Simulation summary

| formula | space group | method | bulk modulus in HSE06 [GPa] | shear modulus in HSE06 [GPa] | Young's modulus in HSE06 [GPa] |
|---|---|---|---|---|---|
| CsAsTeO6 | P312 | HSE06 hybrid DFT | 63 | 30 | 77 |